{"compound": "AuBi", "system": "(10-10)-cut slab, roughly 12 Å in thickness, outermost Bi sites occupied by Pb", "method": "DFT (PBEsol)", "work function [eV]": 3.85}
{"compound": "AgBC4N4", "space_group": "P-43m", "system": "Te substituting for B, 1 in 4", "method": "DFT (r2SCAN)", "remark": "doubtful: the cell isn't fully relaxed", "net spin moment of the cell [μB]": 1, "largest spin moment on one atom [μB]": 0.209}
{"compound": "MnFe3Ni2", "space_group": "P4mm, no. 99", "system": "(110)-oriented surface, film 4.0 angstroms in thickness", "method": "hybrid DFT (HSE06)", "computed band gap [eV]": 0.00}
{"compound": "RuPtNi2Si8", "space_group": "P-1, no. 2", "method": "DFT (r2SCAN)", "lattice constant a [Å]": 3.905, "lattice constant b [Å]": 6.785, "lattice constant c [Å]": 6.818}